Simulation summary

| Compound | Space group | Theory | Result |
|---|---|---|---|
| trigonal BiO₆SbSr | P312, no. 149 | r2SCAN+rVV10 | calculated band gap 2.29 eV |
| K2Na2AsCl | Pmn21 | DFT-PBEsol | bulk modulus 13 GPa |
| cubic Al₆GaN₈Sc | F4̄3m, no. 216 | DFT-PBEsol | volume 11.0 Å³/atom |
| monoclinic C₃GeSi₃Sn | Pm, no. 6 | DFT-r2SCAN | formation energy 0.23 eV/atom |